First-principles data

When CsKCd2Cl4Br2 (I4/mmm, tetragonal) is calculated with B3LYP (remark: doubtful: the cell and its end members may not have kept one structure), the CsCdCl2Br–KCdCl2Br mixing energy (P4/mmm endmembers as reference) is 1.301 meV/atom.